{"formula": "Fm-3m SrF2(111) on Pm-3m BaZrO3(100), fit 3", "xc": "r²SCAN+rVV10", "work of interfacial separation [J m-2]": 0.699, "minimum atom–atom distance between film and substrate [Å]": 2.21, "interface dipole potential [eV]": -0.239}
{"formula": "Fm-3m TiN(100) on Fm-3m CaF2(110)", "xc": "r²SCAN+rVV10", "minimum atom–atom distance between film and substrate [Å]": 2.12, "interface dipole potential [eV]": 1.36}